Computed values

Crystal	Symmetry	System	Method	Remark	IP [eV]
AlGeTe3	P-31m, #162	isolated sheet, 1 layer	HISS	-	5.94
Ag2HgSiSeTe3(010) slab	Cm, #8	4.4 Å film	HISS	-	5.82
GeAs2	Pbam, #55	isolated sheet, 2 layers	TM	-	4.97
BaThSb2(11-20) slab	R-3m, #166	4.6 Å film	DFT-r2SCAN	-	4.13
ScTaCo2Bi2	Pmn21	(010) surface, 8.6 Å film	DFT-HSE06	-	4.29
SrZnAsF	-	film with its surfaces parallel to the (100) planes, about 8 Å thick, with Sb for the outermost As	DFT-HSE06	-	3.59
CaV2O6(010) slab	C2/c, #15	9.8 Å film	DFT-r2SCAN	-	8.05
Pb2CdS3(001) slab	Immm, #71	12.1 Å film	DFT-PBEsol	-	4.54
ordered Mg0.5Cd0.5Se(11-20) slab	R-3m, #166	7.9 Å film	DFT-r2SCAN	-	5.31
SrTe	P63/mmc	(10-10) surface, 4.0 Å film	DFT-PBEsol	-	4.58
Li2SnF6	P42/mnm	(001) surface, 18.4 Å film	DFT-PBEsol	-	8.65
InAsF6(11-20) slab	R-3, #148	3.8 Å film	DFT-PBEsol	-	7.85
In2TiO3(100) slab	Pnma, #62	6.0 Å film	DFT-PBEsol	-	4.54
Al3B2As5(11-20) slab	R3m, #160	7.5 Å film	DFT-PBEsol	-	5.17
CsRb2MgBr5(100) slab	Immm, #71	10.5 Å film	DFT (LDA)	-	5.48
Zn2OSe	I-42d	(110) surface, 5.4 Å film	DFT-PBEsol	-	5.75
Bi2Sb2STe5	P2/m	sheet, 2 layers	HSE06+D3	-	5.26
ordered Ga0.4Al0.6N(001) slab	C2/m, #12	9.2 Å film	DFT-HSE06	-	5.45
InCrS3	-	neutral S vacancy (V_S) (next to 1 Cr and 2 In) in a sheet, 20-atom cell	DFT-HSE06	doubtful	6.45
Cs2TiF4Cl2(010) slab	C2/m, #12	6.9 Å film	DFT-PBEsol	-	6.97
LiVF6(010) slab	C2/m, #12	10.8 Å film	EV93	-	9.07
cubic Rb3Bi	Fm-3m	(110) surface, 15.8 Å film	DFT-r2SCAN	-	2.55
TaSe2H	R3m, #160	isolated sheet, 1 layer	HSE06+D3	-	6.64
ordered Na0.8Li0.2I(100) slab	Immm, #71	8.9 Å film	BEEF-vdW	-	5.97